| crystal | symmetry | functional | result |
|---|---|---|---|
| Pd12GaBi3 | P4/mmm | r²SCAN | formation energy from the elements -0.29 eV/atom |
| TiRhCu | Pnma, No. 62 | r²SCAN | C$_{abs}$/V of a small sphere in water (400–700 nm) 11 μm²/μm³; C$_{abs}$/V of a small sphere in water (700–1350 nm) 4.6 μm²/μm³ |
| C$_{12}$H$_9$ClN$_2$S | P$\bar{1}$, No. 2 | r²SCAN+rVV10 | density-of-states mass of conduction electrons 6.3 m_0; electron effective density of states (Nc) at room temperature 4e+20 cm⁻³; energy separation to the next conduction band 0.06 eV; effective hole mass 7.7 m_0; valence band DOS mass 8.3 m_0; effective density of states in the valence band at room temperature 6e+20 cm⁻³ |
| LaPdAl$_4$ | Pmma, No. 51 | r²SCAN | ⟨ε$_2$^inter⟩ (800–2500 nm) 35 |
| CaMg$_3$Ga$_4$ | P4/mmm, No. 123 | r²SCAN | dip position in the reflection spectrum 430 nm; reflectivity at the dip wavelength 60 % |
| DyCuAs2 | P4/nmm | r²SCAN | ⟨ε$_2$^inter⟩ (800–2500 nm) 15 |
| Ag$_2$HgGeTe$_2$S$_2$ | C2, No. 5 | HSE | computed smallest direct gap 0.86 eV; computed E$_g$ (with SOC) 0.72 eV; computed E$_g$^dir (with SOC) 0.74 eV |
| Ba$_2$PdGa | R3m, No. 160 | r²SCAN+rVV10 | Ba 5p electron count per atom (filled states) 6.0; E$_F$-referenced center of mass of the occupied Ba 5p partial DOS -14.18 eV; Pd 4d electron count per atom (filled states) 9.5; E$_F$-referenced center of mass of the occupied Pd 4d partial DOS -3.06 eV; Ga 4s electron count per atom (filled states) 1.6; E$_F$-referenced center of mass of the occupied Ga 4s partial DOS -6.00 eV |
| Mg$_3$Ag$_4$In$_2$Ga$_2$ | P$\bar{3}$m1, No. 164 | r²SCAN | perceptual lightness L* 87; CIELAB red-green coordinate a* -1; CIELAB b* (+ yellow, − blue) -1; metric chroma C*$_{ab}$ 2 |
| Hf3Zr4TiN8 | R-3m | r²SCAN | C$_{abs}$/V of a small sphere in water (400–700 nm) 64 μm²/μm³; C$_{abs}$/V of a small sphere in water (700–1350 nm) 1.1 μm²/μm³ |
| La$_6$SiP$_2$Te$_3$ | C2/m, No. 12 | r²SCAN+rVV10 | ⟨ε$_2$^inter⟩ (800–2500 nm) 3.7 |
| NiPt$_6$Si$_2$ | C2/m, No. 12 | r²SCAN | interband contribution to ε$_2$ at 3 eV 12; interband contribution to ε$_2$ at 5 eV 7.6 |